We ran rev-vdW-DF2 on an adlayer of TiCp on Si/Ti-terminated C54-TiSi2(131) (axes a < b < c) (1.11 nm² cell) (remark: not checked against measurements; at best metastable in rev-vdW-DF2) and found that its mean formation energy per adsorbate (5.4 per nm², against Ti(s), CH4(g) and H2(g)) is 4.54 eV.
When the CH$_{3}$C* adlayer on hexagonal MoSi$_{2}$(10-11) (Si termination) (1.07 nm² cell) is calculated with RPBE//rev-vdW-DF2 (remark: not checked against measurements), the mean formation energy per adsorbate (0.9 per nm², against CH4(g) and H2(g)) is 2.35 eV, the mean formation energy per adsorbate (2.8 per nm², against CH4(g) and H2(g)) is 2.34 eV, the mean formation energy per adsorbate (3.7 per nm², against CH4(g) and H2(g)) is 2.43 eV, the mean formation energy per adsorbate (5.6 per nm², against CH4(g) and H2(g)) is 2.53 eV and the mean formation energy per adsorbate (6.6 per nm², against CH4(g) and H2(g)) is 2.61 eV.
When surface-bound CH$_{2}$CHCH$_{2}$ on the (0001) facet of cobalt (0.85 nm² cell) is calculated with rev-vdW-DF2 (remark: not checked against measurements), the mean formation energy per adsorbate (1.2 per nm², against CH4(g) and H2(g)) is 1.89 eV, the mean formation energy per adsorbate (2.4 per nm², against CH4(g) and H2(g)) is 1.98 eV, the mean formation energy per adsorbate (3.5 per nm², against CH4(g) and H2(g)) is 2.04 eV, the mean formation energy per adsorbate (4.7 per nm², against CH4(g) and H2(g)) is 2.49 eV and the mean formation energy per adsorbate (5.9 per nm², against CH4(g) and H2(g)) is 2.89 eV.
We ran r2SCAN+rVV10//rev-vdW-DF2 on a layer of adsorbed CH$_{3}$C on β-Mo$_{2}$N(001) with mixed Mo/N termination (1.08 nm² cell) (remark: not checked against measurements) and found that its mean formation energy per adsorbate (0.9 per nm², against CH4(g) and H2(g)) is 1.09 eV, its mean formation energy per adsorbate (1.9 per nm², against CH4(g) and H2(g)) is 1.22 eV, its mean formation energy per adsorbate (2.8 per nm², against CH4(g) and H2(g)) is 1.29 eV, its mean formation energy per adsorbate (4.6 per nm², against CH4(g) and H2(g)) is 1.42 eV, its mean formation energy per adsorbate (5.6 per nm², against CH4(g) and H2(g)) is 1.49 eV and its mean formation energy per adsorbate (6.5 per nm², against CH4(g) and H2(g)) is 1.72 eV.
We ran optB88-vdW//rev-vdW-DF2 on Si-terminated NbSi$_{2}$(10-12) with an adlayer of SiF (1.53 nm² cell) (remark: not checked against measurements; the surface itself rearranges; at best metastable in rev-vdW-DF2; lies above a mixture of thinner and denser layers in rev-vdW-DF2) and found that its mean formation energy per adsorbate (12.4 per nm², against HF(g), SiH4(g) and H2(g)) is -1.16 eV.
We ran RPBE//rev-vdW-DF2 on an adlayer of Me-amd on Co/Si-terminated CoSi(100) (1.56 nm² cell, Me-amd: N,N'-dimethylacetamidinate) (remark: not checked against measurements) and found that its mean formation energy per adsorbate (0.6 per nm², against CH4(g), NH3(g) and H2(g)) is 4.34 eV, its mean formation energy per adsorbate (1.3 per nm², against CH4(g), NH3(g) and H2(g)) is 4.46 eV, its mean formation energy per adsorbate (1.9 per nm², against CH4(g), NH3(g) and H2(g)) is 4.52 eV, its mean formation energy per adsorbate (2.6 per nm², against CH4(g), NH3(g) and H2(g)) is 4.62 eV, its mean formation energy per adsorbate (3.2 per nm², against CH4(g), NH3(g) and H2(g)) is 5.15 eV and its mean formation energy per adsorbate (3.8 per nm², against CH4(g), NH3(g) and H2(g)) is 5.47 eV.
We ran r2SCAN+rVV10//rev-vdW-DF2 on an adlayer of atomic F on Si-terminated TaSi2(10-12) (1.53 nm² cell) (remark: not checked against measurements; the surface itself rearranges; at best metastable in rev-vdW-DF2; may be far too high, as forms that rebuild the surface were set aside) and found that its mean formation energy per adsorbate (21.0 per nm², against F2(g)) is -3.98 eV.
We ran r2SCAN+rVV10//rev-vdW-DF2 on Al-terminated RuAl(100) with an adlayer of OH (1.07 nm² cell) (remark: not checked against measurements; the surface itself rearranges) and found that its mean formation energy per adsorbate (9.3 per nm², against H2O(g) and H2(g)) is -1.43 eV, its mean formation energy per adsorbate (11.2 per nm², against H2O(g) and H2(g)) is -1.41 eV, its mean formation energy per adsorbate (13.0 per nm², against H2O(g) and H2(g)) is -1.29 eV and its mean formation energy per adsorbate (19.5 per nm², against H2O(g) and H2(g)) is -0.93 eV.
When an adlayer of Cp on W(110) (1.14 nm² cell) is calculated with rev-vdW-DF2 (remark: not checked against measurements; a forced packing, past saturation), the mean formation energy per adsorbate (4.4 per nm², against CH4(g) and H2(g)) is 4.69 eV.
We ran r2SCAN+rVV10//rev-vdW-DF2 on an adlayer of acac on Mo(111) (1.2 nm² cell, acac: acetylacetonate) (remark: not checked against measurements) and found that its mean formation energy per adsorbate (0.8 per nm², against CH4(g), H2O(g) and H2(g)) is 2.69 eV, its mean formation energy per adsorbate (1.7 per nm², against CH4(g), H2O(g) and H2(g)) is 2.71 eV, its mean formation energy per adsorbate (2.5 per nm², against CH4(g), H2O(g) and H2(g)) is 2.96 eV, its mean formation energy per adsorbate (3.3 per nm², against CH4(g), H2O(g) and H2(g)) is 3.27 eV and its mean formation energy per adsorbate (4.2 per nm², against CH4(g), H2O(g) and H2(g)) is 3.89 eV.
When an adlayer of TiCp on N/Ti-terminated TiN(100) (1.34 nm² cell) is calculated with optB88-vdW//rev-vdW-DF2 (remark: not checked against measurements), the mean formation energy per adsorbate (0.7 per nm², against Ti(s), CH4(g) and H2(g)) is 5.05 eV, the mean formation energy per adsorbate (2.2 per nm², against Ti(s), CH4(g) and H2(g)) is 4.18 eV, the mean formation energy per adsorbate (3.7 per nm², against Ti(s), CH4(g) and H2(g)) is 4.35 eV and the mean formation energy per adsorbate (5.2 per nm², against Ti(s), CH4(g) and H2(g)) is 4.96 eV.
We ran RPBE//rev-vdW-DF2 on Si-terminated Mo$_{5}$Si$_{3}$(110) with an adlayer of NH (1.01 nm² cell) (remark: not checked against measurements) and found that its mean formation energy per adsorbate (1.0 per nm², against NH3(g) and H2(g)) is -0.40 eV, its mean formation energy per adsorbate (4.0 per nm², against NH3(g) and H2(g)) is -0.24 eV, its mean formation energy per adsorbate (6.0 per nm², against NH3(g) and H2(g)) is -0.16 eV, its mean formation energy per adsorbate (8.0 per nm², against NH3(g) and H2(g)) is -0.14 eV and its mean formation energy per adsorbate (9.9 per nm², against NH3(g) and H2(g)) is -0.02 eV.
We ran optB88-vdW//rev-vdW-DF2 on surface-bound HCOO on the (211) facet of iridium (1.09 nm² cell) and found that its mean formation energy per adsorbate (0.9 per nm², against H2O(g), CH4(g) and H2(g)) is 0.32 eV, its mean formation energy per adsorbate (2.7 per nm², against H2O(g), CH4(g) and H2(g)) is 0.32 eV, its mean formation energy per adsorbate (3.7 per nm², against H2O(g), CH4(g) and H2(g)) is 0.49 eV, its mean formation energy per adsorbate (4.6 per nm², against H2O(g), CH4(g) and H2(g)) is 0.58 eV, its mean formation energy per adsorbate (5.5 per nm², against H2O(g), CH4(g) and H2(g)) is 0.63 eV and its mean formation energy per adsorbate (7.3 per nm², against H2O(g), CH4(g) and H2(g)) is 1.02 eV.
We ran RPBE//rev-vdW-DF2 on an adlayer of atomic Ru on Ru/Si-terminated CsCl-type RuSi(110) (0.97 nm² cell) (remark: not checked against measurements; lies above a mixture of thinner and denser layers in rev-vdW-DF2; the program warned about an electronic state) and found that its mean formation energy per adsorbate (8.2 per nm², against Ru(s)) is 1.02 eV and its mean formation energy per adsorbate (14.4 per nm², against Ru(s)) is 0.74 eV.
We ran rev-vdW-DF2 on CN on Al-terminated theta-CuAl$_{2}$(001) (1.46 nm² cell) (remark: not checked against measurements) and found that its mean formation energy per adsorbate (0.7 per nm², against CH4(g), NH3(g) and H2(g)) is 2.12 eV and its mean formation energy per adsorbate (2.7 per nm², against CH4(g), NH3(g) and H2(g)) is 2.22 eV.
When Co overlayer of adatoms on Si-terminated CoSi$_{2}$(111) (1.12 nm² cell) is calculated with optB88-vdW//rev-vdW-DF2 (remark: not checked against measurements), the mean formation energy per adsorbate (0.9 per nm², against Co(s)) is -0.21 eV, the mean formation energy per adsorbate (2.7 per nm², against Co(s)) is -0.09 eV, the mean formation energy per adsorbate (5.4 per nm², against Co(s)) is 0.02 eV and the mean formation energy per adsorbate (8.1 per nm², against Co(s)) is 0.13 eV.